We ran DFT (PBEsol) on Fe₃Ge₂ in R3̄m (spins 120° order) and found that its density of states within about 0.2 eV of the Fermi level is 1.336 states/eV per atom, its largest spin moment on one atom is 1.260 μB and its energy relative to the parallel start is 189.8 meV per Fe atom. When CdSc2O4 in Fd-3m (at 4 GPa) is calculated with CHGNet 0.3.0 (machine-learned potential), the volume is 13.0 Å³ per atom. When Ba3As2S8 in P-3m1 (+0.75% biaxial strain in the (0001) plane) is calculated with DFT-LDA, the calculated band gap is 1.04 eV. We ran r2SCAN meta-GGA on LaBiS in P4/nmm (-2.4% biaxial strain in the (001) plane) and found that its strain normal to the (001) plane is 0.934 %. We ran HSE06 hybrid DFT on Sr₄ZnCdGe₄O₂S₁₂ in P4̄ and found that its lattice constant a is 9.575 Å, its lattice constant c is 6.239 Å, its density is 3.587 g/cm³ and its mean distance to the nearest neighbour is 2.236 Å. We ran r2SCAN meta-GGA on NaZrPO₅ in C2/c and found that its volume is 12.8 Å³ per atom. We ran DFT (PBEsol) on HfTi₃C₄ in Pmmm and found that its density of states within about 0.2 eV of the Fermi level is 0.269 states/eV per atom. We ran DFT (PBEsol) on BaLi₂GeS₄ in P4̄2₁m and found that its volume is 23.6 Å³ per atom. We ran DFT-LDA on cupric chloride in C2/m (on the lattice of CuBr2) and found that its net magnetic moment is 0.33 μB per atom. We ran LAK on MgTaCo₄Ga₂ in P4/mmm and found that its density of states within about 0.2 eV of the Fermi level is 0.529 states/eV per atom, its spin polarisation near the Fermi level is 21.18 % and its largest spin moment on one atom is 0.733 μB. We ran HSEsol on MgAuSb in F4̄3m and found that its calculated band gap is 0.00 eV. When VSiC2 in P3m1 (+1% uniaxial strain along [11-20]) is calculated with r2SCAN meta-GGA, the mean transverse strain is -0.238 %. When ZrSi₃S₈ in P2/m is calculated with HISS, the calculated band gap is 0.84 eV. When Li₅BiO₅ in C2/m is calculated with DD-r²SCANH, the calculated band gap is 4.04 eV. We ran DFT-LDA on C₁₀H₆N₂O₄ in P1̄ and found that its calculated band gap is 1.79 eV. We ran TM on NbW3S5Te3 in P3m1 and found that its density of states within about 0.4 eV of the Fermi level is 0.288 states/eV per atom. We ran DD-RSH-CAM on Mg₄Zn₄S₇Se in P3m1 (+3% biaxial strain in the (10-10) plane) and found that its calculated smallest direct gap is 3.340 eV. We ran DFT (PBEsol) on TlCdCrI₆ in P312 and found that its density is 5.486 g/cm³, its mean distance to the nearest neighbour is 2.815 Å, its lattice constant a is 7.350 Å, its lattice constant c is 7.312 Å and its mean distance from the I site to its 2 nearest neighbours is 2.833 Å. When sodium monouranate in Pbam (+4.5% shear strain between [100] and [010]) is calculated with DFT (PBEsol), the static dielectric constant is 10.8. When CoGaGe in P4/nmm is calculated with PBEsol+DMFT, the largest lasting moment of a d shell in the paramagnet is 0.283 μB, the largest instantaneous moment of a d shell is 1.374 μB and the mass enhancement of the quasiparticles is 1.471. We ran optB86b-vdW on TaNb₅C₃Te₆ in Cm (remark: doubtful: it includes the strain energy of another functional's geometry) and found that its formation energy is -0.56 eV per atom. When delafossite ScCuO2 in R-3m (+4.5% biaxial strain in the (11-20) plane, other dimensions held) is calculated with r2SCAN meta-GGA, the mean electron effective mass is 0.69 electron masses. We ran MACE-MPA-0 (machine-learned potential) on InAl₅AsSb₅ in P3m1 and found that its shear modulus (Hill average) is 23.29 GPa, its Young's modulus (Hill average) is 60.56 GPa, its elastic constant C11 is 85.39 GPa, its elastic constant C12 is 33.68 GPa, its elastic constant C13 is 30.48 GPa and its elastic constant C33 is 95.22 GPa. When NaAlSiS₄ in I4̄ (on the lattice of AgAlSiS4) is calculated with r2SCAN meta-GGA, the mean electron effective mass is 0.77 electron masses.